When a neutral B atom on Ga's site in bare c(4×4)β-reconstructed GaAs(001) surface (1.28 nm² cell) is calculated with ωB97M-V//r2SCAN+rVV10 (remark: r2SCAN+rVV10 missed its lab check), the subsurface segregation energy from the ninth to the third atomic plane (negative if favourable) is -0.89 eV, the E_seg (atomic layer 9 → 5, negative = favorable) is -0.08 eV and the layer-9-to-layer-7 segregation energy, counting atomic layers (negative means favourable) is -0.09 eV.